Computed values

| compound | case | functional | remark | Ga 2p core-level shift (CLS) from the mean Ga binding energy in the pristine film [eV] |
|---|---|---|---|---|
| amorphous InGaZnO4 quenched at 3 K/ps | Ga atom (with a share of the trapped electrons; neighbours O at 1.89, 1.89 and 1.99 Å; nearest metal Zn at 2.50 Å; 1.43 Å from the defect) at an O vacancy holding one H (charge -1; as H on metal; the missing O was bonded to 2 Ga and 1 Zn; nearest metals Zn at 1.4 Å, Ga at 1.4 Å, Ga at 2.0 Å, Zn at 3.4 Å and Zn at 3.7 Å) | r²SCAN ΔSCF | not checked against measurements; a learned potential made the glass; it may ionize in a larger cell; metals trap two of the electrons, and in HSE06 such forms are almost never as stable as charge +1; without the cell's charged background, about 0.2 eV higher per unit of positive charge | -0.83 |